DFT results

[r2SCAN] MgAgCuIn (space group F-43m), (110) surface, 4.6 Å film: WF = 4.07 eV